Simulation summary

| Crystal | System | Functional | Remark | Lower estimate of log10 of the relative uptake rate, Ru(0001) vs. SiOCH, at T = 250 °C | Lower estimate of log10 of the relative uptake rate, Ru(0001) vs. SiOCH, at T = 350 °C | Upper limit of log10 of the uptake rate on Ru(0001) over that on SiOCH at 250 °C | Upper limit of log10 of the uptake rate on Ru(0001) over that on SiOCH at 350 °C |
|---|---|---|---|---|---|---|---|
| clean Ru(0001) vs. SiOCH modelled as methylated a-SiO₂ with 2.8 Si-CH₃/nm² and 1.4 OH/nm² | initial uptake of tricarbonyl(trimethylenemethane)ruthenium after the inhibitor butylamine (100 Pa; a layer with a one-molecule gap in each cell wherever it stays), partial pressure of the precursor: 10 Pa | transition-state theory on optB88-vdW//r2SCAN+rVV10 (no better than guessing on published processes) | r2SCAN+rVV10 missed its lab check on sticking probabilities; first steps on ideal surfaces, not a film's selectivity; one patch of a glass that a learned potential made; the limits are for a further step that takes 1 s or no time; the slab may have a lower form; this approach missed its lab check on selectivity; uptake on Ru(0001) may be too high; uptake on SiOCH may be too low | 7.5 | 7.0 | 9.1 | 10.5 |